{"formula": "SnPb3S2Se2", "sg": "Cm", "xc": "GGA-PBEsol", "cell volume per atom [Å³/atom]": 26.5}
{"formula": "Ba₂Al₃GaTe₈", "sg": "P4̄2m, #111", "xc": "PET-OMAD-S (machine-learned potential)", "cell volume per atom [Å³/atom]": 33.8}
{"formula": "BaMgCu₂V₂O₈", "sg": "P3̄, #147", "xc": "LDA", "cell volume per atom [Å³/atom]": 11.8}
{"formula": "ilmenite CdSnO₃", "case": "-1.2% biaxial strain in the (10-10) plane", "xc": "LDA", "cell volume per atom [Å³/atom]": 12.5}
{"formula": "ZrTiB₄", "sg": "P6/mmm, #191", "case": "1 + 1 superlattice", "xc": "WC", "cell volume per atom [Å³/atom]": 9.2}
{"formula": "YHf₂N₃", "sg": "P3̄m1, #164", "case": "+2% uniaxial strain along [0001]", "xc": "r²SCAN", "cell volume per atom [Å³/atom]": 12.6}
{"formula": "NbMo₄Si", "sg": "Amm2, #38", "xc": "PET-OMat-S (machine-learned potential)", "cell volume per atom [Å³/atom]": 15.6}
{"formula": "SnSi3", "sg": "P-3m1", "case": "at 3 GPa", "xc": "GFN1-xTB (tight binding)", "cell volume per atom [Å³/atom]": 23.2}